We ran LDA (VWN) on a (100) film of InBi (about 10 Å thick) and found that its D(E) averaged from about 0.2 eV below to about 0.2 eV above E_F is 0.410 states/eV per atom.

When the (11-20) surface of PdNiIn3 (P3m1) (8.9 Å film) is calculated with revPBE (remark: doubtful), the D(E) averaged from about 0.2 eV below to about 0.2 eV above E_F is 0.488 states/eV per atom.

We ran LDA on a (110) film of NiFe (about 9 Å thick ({100} on the underlying cubic axes), with Ru for the outermost Fe) (remark: doubtful) and found that its D(E) averaged from about 0.2 eV below to about 0.2 eV above E_F is 1.655 states/eV per atom.

When the (001) surface of C49 TiSi2 (Cmcm) (8.9 Å film) is calculated with PBE (remark: doubtful), the D(E) averaged from about 0.2 eV below to about 0.2 eV above E_F is 0.353 states/eV per atom.

When the HfTa₂C₃ (001) surface (Immm) (9.6 Å film) is calculated with r²SCAN+rVV10, the D(E) averaged from about 0.2 eV below to about 0.2 eV above E_F is 0.342 states/eV per atom.

We ran PBEsol on the Nb₂TaCN₂ (110) surface (I4mm) (4.4 Å film) and found that its D(E) averaged from about 0.2 eV below to about 0.2 eV above E_F is 0.499 states/eV per atom.

We ran WC on the (001) surface of rock-salt MnO (Fm-3m) (13.3 Å film) (remark: not the ground state) and found that its D(E) averaged from about 0.2 eV below to about 0.2 eV above E_F is 0.397 states/eV per atom, its spin polarization near the Fermi level is 39.05 % and its maximum atom-resolved spin moment is 4.327 Bohr magnetons.

When CrTiHfN₃ (Imm2) is calculated with optB88-vdW, the D(E) averaged from about 0.2 eV below to about 0.2 eV above E_F is 0.354 states/eV per atom, the spin polarization near the Fermi level is -21.61 % and the maximum atom-resolved spin moment is 2.272 Bohr magnetons.

We ran LDA on the RhNiAs (100) surface (P4/nmm) (5.3 Å film) (remark: doubtful) and found that its D(E) averaged from about 0.2 eV below to about 0.2 eV above E_F is 0.667 states/eV per atom.

When a (100) film of CoAl (about 8 Å thick (on the ordered crystal's own axes), with Ge for the outermost Al) is calculated with PBE, the D(E) averaged from about 0.2 eV below to about 0.2 eV above E_F is 0.942 states/eV per atom, the spin polarization near the Fermi level is -24.62 % and the maximum atom-resolved spin moment is 1.218 Bohr magnetons.

We ran PBE on the tetragonal rutile VO₂ (100) surface (11.3 Å film) and found that its D(E) averaged from about 0.2 eV below to about 0.2 eV above E_F is 0.453 states/eV per atom, its spin polarization near the Fermi level is 99.33 % and its maximum atom-resolved spin moment is 1.289 Bohr magnetons.

When a (100) film of TaWGe₂Si₂ (about 8 Å thick (on the ordered crystal's own axes)) is calculated with PW91, the D(E) averaged from about 0.2 eV below to about 0.2 eV above E_F is 0.682 states/eV per atom.